Computed values

Task: estimate the DFT (r2SCAN) result for MoNbTe$_{8}$W$_{2}$ (P3m1).
Answer: density of states within about 0.4 eV of the Fermi level 0.296 states/eV per atom